Simulation summary

[ωB97M-V//ωB97X-D3(BJ)] IF₃⁺ → F⁺ + IF₂ in the gas phase (remark: not checked against measurements): fragmentation energy at 0 K = 9.30 eV
[HSE06-D3(BJ)//r²SCAN+rVV10] hydroxylated rutile SnO₂(110) with 4.7 terminal OH and 4.7 bridging OH per nm², reaction O-Sn(NMe2)3* + H2O → O-Sn(NMe2)2(OH)* + HNMe2 (co-reactant's ligand exchange; following O-H* + Sn(NMe2)4 → O-Sn(NMe2)3* + HNMe2; the grafted Sn is bonded to one O and one OH of the surface), surface cell area 1.29 nm² (remark: r2SCAN+rVV10 missed its lab check on barriers; a barrierless path may exist; a lower path may exist; sensitive to the slab's thickness): activation barrier relative to the adsorbed state = 1.02 eV, transition-state energy relative to the separated reactants = 0.27 eV, ΔE‡_rev (adsorbed products) = 0.50 eV
[r²SCAN+rVV10] atomic Cl adsorbed on amorphous Si3N4 with 4.3 F and 4.3 NH per nm², coverage 0.86 per nm² (remark: not checked against measurements; one small patch, and a learned potential made the glass; the surface is metastable, as it has a lower form; a bond of the surface opens): binding energy to the surface (negative if bound) = -2.25 eV, adsorption energy E_ads, with ½ E(Cl₂) as the adsorbate reference = -0.94 eV
[r²SCAN + Landauer transport] the Σ15 (5-12)[11-2] symmetric tilt grain boundary in bcc W (remark: this method missed its lab check): areal resistance = 1.36 fΩ m², mean electron reflection probability = 53.8 %, Landauer–Büttiker conductance per unit area = 0.3970 ×10¹⁵ S/m²
[LAK on r²SCAN geometries] amorphous In-Ga-Zn oxide (In:Ga:Zn = 1:1:2), Ga atom (bonded to 5 O; to 4 O without the defect; 3.80 Å from the defect) at an O vacancy (charge 0; the missing O was bonded to 2 Ga and 1 Zn; nearest metals Ga at 1.5 Å, Ga at 1.8 Å, Ga at 3.2 Å, Zn at 3.3 Å and Zn at 3.4 Å) (remark: such values missed their lab check; a learned potential made the glass; includes a lasting rearrangement of the glass): ⁷¹Ga quadrupolar coupling constant C_Q = 13.0 MHz
[r²SCAN] Si [Fd3̄m, no. 227], interstitial S at the 30° Shockley partial, Burgers vector 1/6⟨112⟩, line along ⟨110⟩, glide plane (111), core structure: glide set, with its core atoms paired along the line, one defect per 15.4 Å of line: d_NN(S) at the dislocation core, q = 0 = 2.13 Å, Löwdin atomic charge of S at the dislocation core (defect charge state 0) = -0.25 e, distance of the lowest-energy site from the dislocation core centre, charge state 0 = 1.9 Å, excess Voronoi volume of its most stable site in the clean dislocation core, for charge state 0 = 4.7 %
[HSE06 ΔSCF on r²SCAN geometries] low-density amorphous InGaZnO₄ (4.75 g/cm³), Ga atom (neighbours O at 1.86, 1.87, 1.88 and 1.88 Å; nearest metal Ga at 2.68 Å; 2.51 Å from the defect) at an O vacancy (charge +2; the missing O was bonded to 2 Ga and 1 Zn; nearest metals Ga at 2.5 Å, Ga at 2.9 Å, Zn at 3.0 Å, Ga at 3.6 Å and In at 3.8 Å) (remark: not checked against measurements; a learned potential made the glass; without the cell's charged background, about 0.2 eV higher per unit of positive charge): Ga 2p core-level shift (CLS) from the mean Ga binding energy in the pristine film = 0.85 eV
[rev-vdW-DF2] hydroxylated monoclinic ZrO₂(1̄11) slab carrying 2.3 terminal OH groups, 2.3 bridging OH groups and 2.3 H₂O molecules per square nanometer, band of the Zr-O stretch of OH bonded to Zr (3 modes per cell), 1.3 nm² supercell: ⟨d⟩ of the stretching bonds = 2.124 Å